r²SCAN+rVV10 gives Cs2Cu2HfTe4 in C222 a mean electron effective mass of 0.54 electron masses.